Simulation summary

Mg5CdO6 [P-3m1] was studied in r2SCAN, where its shear modulus G equals 109 GPa and its tensile modulus equals 267 GPa. Within r²SCAN, from the Fermi surface, orthorhombic SrPdIn<sub>2</sub> [Cmcm, orthorhombic] is found to have a mean plasma frequency of 4.29 eV. Within r2SCAN, the (10-11) surface of trigonal BaCd<sub>2</sub>P<sub>2</sub> [P-3m1, trigonal] is found to have a surface energy γ of 0.44 J/m2. Within Boltzmann equation in the hybrid HSE06, monoclinic Ag<sub>2</sub>In<sub>2</sub>SeS<sub>3</sub> [C2, monoclinic] (temperature: 300) is found to have a mean phonon thermal conductivity at 300 K from Boltzmann transport with the HSE06 hybrid functional of 1.52 W/m-K, a κ<sub>L</sub> along the lowest-κ direction at 300 K (HSE06, BTE) of 1.31 W/m-K, a lattice thermal conductivity anisotropy ratio κ<sub>max</sub>/κ<sub>min</sub> at 300 K (BTE, HSE06) of 1.34, an avg. phonon linewidth/frequency (300 K, BTE, HSE06) of 3.57 % and a relative weight of the Wigner coherence term in κ<sub>lat</sub> at 300 K (BTE with the HSE06 hybrid functional) of 6.42 %. Within r2SCAN, monoclinic Nb<sub>2</sub>Te [C2/m, monoclinic] is found to have a mean atomic volume of 20.8 Å³/atom. Ti3ON [Imm2] (spin-orbit: if heavy) was studied in isotropic Eliashberg theory in r²SCAN, where its isotropic Eliashberg T<sub>c</sub> equals 6.1 K. Within r²SCAN+U, rhombohedral Cs<sub>4</sub>BaV<sub>6</sub>O<sub>18</sub> [R3c, rhombohedral] is found to have an E<sub>f</sub> of -2.53 eV atom⁻¹. Within DD-RSH-CAM with spin-orbit coupling, triclinic InSe<sub>3</sub> [P1, triclinic] is found to have a calculated E<sub>gap</sub> of 1.82 eV. Within r²SCAN+U, with HSE06's ε∞, α-MnMoO<sub>4</sub> is found to have a maximum phonon frequency ω<sub>max</sub> at Γ (with NAC) of 992 cm^-1 and a highest principal index of refraction of 1.97. Hg2CdTe2Se [Cmc21] was studied in HSE06+D3, where its mean atomic volume equals 31.5 Å³/atom. monoclinic Cu<sub>2</sub>ZrSe<sub>2</sub>S [C2/m, monoclinic] was studied in strained cells' stresses (r²SCAN), where its input longitudinal modulus for the AMSET calculation equals 87 GPa. Within Boltzmann equation in r²SCAN, tetragonal MnAlSi [I4mm, tetragonal] is found to have a κ<sub>L</sub> anisotropy (max/min) at 300 K from the r²SCAN phonon BTE of 1.16, a minimum over directions of the lattice thermal conductivity κ<sub>l</sub> at 300 K from r2SCAN Boltzmann transport of 32.18 W/m-K, a mean relative phonon linewidth at 300 K (r2SCAN) of 0.5 % and a Tr(κ<sub>L</sub>)/3 at 300 K from DFT (r2SCAN) and the Boltzmann transport equation of 35.64 W/m-K. Within HSE06, monoclinic Li<sub>2</sub>Sn<sub>2</sub>Se<sub>3</sub> [C2/m, monoclinic] is found to have a calculated E<sub>gap</sub> of 0.45 eV. Within r²SCAN+rVV10, Ba3Al2Ge3 [Cmcm] is found to have a total magnetic moment per atom of 0.00 Bohr magnetons per atom. orthorhombic TlFeMo<sub>2</sub>O<sub>8</sub> [Pnma, orthorhombic] was studied in derived from Berry phases for the Born charges (r²SCAN+U), where its largest principal value of Z*(Mo) equals 4.82 e. rhombohedral Hf<sub>3</sub>NbC<sub>2</sub>N<sub>2</sub> [R-3m, rhombohedral] was studied in r2SCAN, where its mean atomic volume equals 11.7 Å³/atom. Within Boltzmann equation in the hybrid HSE06, with Ca's mass set to 207.2, weberite Ca<sub>2</sub>Sb<sub>2</sub>O<sub>7</sub> (temperature: 300, mass of: Ca, mass: 207.2) is found to have a relative coherence contribution to the lattice thermal conductivity at 300 K (BTE, HSE06, mass of one element modified) of 30.00 %, a proportion of heat-carrying phonon scattering due to 4-phonon interactions at 300 K (Peierls-Boltzmann equation, HSE06 hybrid functional, one element assigned a different mass) of 20.0 %, a Λ<sub>50</sub>% of κ<sub>L</sub> accumulation (300 K, BTE, HSE06, one element's mass changed) of 1.8 nm, an a-axis lattice thermal conductivity at 300 K (BTE, HSE06, atomic mass of one element modified) of 1.69 W/m-K, a κ<sub>ph</sub>,b (300 K, HSE06 BTE, modified mass for one atomic species) of 1.96 W/m-K and a c-axis lattice thermal conductivity κ<sub>l</sub> at T = 300 K from Boltzmann transport with the HSE06 hybrid functional and a modified mass for one element of 1.50 W/m-K. orthorhombic BaYCuS<sub>3</sub> [Cmcm, orthorhombic] (gap: HSE06, wavelength: 589, thickness: 500) was studied in r²SCAN with independent particles and HSE06's gap, where its spread in the absorption edge across light polarizations equals 0.46 eV, its absorption coefficient at 589 nm equals 0.00 per μm, its theoretical maximum solar cell efficiency for a film 500 nm thick equals 5.7 % and its high-frequency dielectric constant ε<sub>∞</sub> in the independent-particle approximation equals 5.76. Within r2SCAN, cubic Lu<sub>2</sub>Sn<sub>2</sub>O<sub>7</sub> [Fd-3m, cubic] is found to have a ρ of 8.50 g/cm3, a formation energy with respect to competing phases of -18 meV/atom and a cohesive energy of the solid of 5.98 eV atom⁻¹. Within HSE06, rhombohedral Al<sub>3</sub>O<sub>3</sub>(PO<sub>4</sub>) [R3m, rhombohedral] is found to have a total magnetic moment per atom of 0.00 Bohr magnetons per atom. Within r²SCAN+rVV10, the (001) surface of orthorhombic PdSeS [P2<sub>1</sub>2<sub>1</sub>2<sub>1</sub>, orthorhombic] is found to have an E<sub>vac</sub> − E<sub>VBM</sub> of 5.05 eV. orthorhombic Ti<sub>3</sub>GeO<sub>8</sub> [C222, orthorhombic] was studied in HSE06, on the structure from r²SCAN+rVV10, where its HSE06 electronic dielectric constant equals 4.85. Within r2SCAN, the (103) surface of ZrTaOs [Imma] is found to have a work function φ of 3.92 eV. Tl3CuBr6 [P21/c] was studied in HSE06, where its calculated E<sub>gap</sub> equals 0.42 eV.